DFT results

Within MACE-MPA-0 (machine-learned potential), MoCo5 [P-62m] is found to have an arithmetic mean of the Voigt and Reuss shear moduli of 97.39 GPa, a Young's modulus (Voigt–Reuss–Hill average) of 253.4 GPa, a c11 of 352.1 GPa, a c12 of 163.1 GPa, a c13 of 120.7 GPa and a c33 of 395.6 GPa.
Within DFT (r2SCAN), C16N8H48Br3Cl [P1] is found to have an arithmetic mean of the Voigt and Reuss shear moduli of 5.54 GPa, a Young's modulus (Voigt–Reuss–Hill average) of 14.29 GPa, an energy of mixing ΔE_mix (reference states: C4N2H12Br and C4N2H12Cl, both in space group P21/c) of 0.218 meV per atom, a Poisson's ratio (Hill) of 0.291, a longitudinal sound velocity vl (polycrystalline) of 3.520 km s⁻¹ and a transverse acoustic velocity vT in polycrystalline form of 1.911 km s⁻¹.
Hf2CBi [P63/mmc, #194] was studied in SevenNet-0 (machine-learned potential), where its arithmetic mean of the Voigt and Reuss shear moduli equals 47.37 GPa, its Young's modulus (Voigt–Reuss–Hill average) equals 125.5 GPa, its c11 equals 206.0 GPa, its c12 equals 88.73 GPa, its c13 equals 78.76 GPa and its c33 equals 172.2 GPa.
Within PET-OMat-S (machine-learned potential), GaAl4N5 [I4/m, #87] is found to have an arithmetic mean of the Voigt and Reuss shear moduli of 180.4 GPa, a Young's modulus (Voigt–Reuss–Hill average) of 440.6 GPa, a c11 of 459.4 GPa, a c12 of 138.7 GPa, a c13 of 192.3 GPa and a c33 of 408.1 GPa.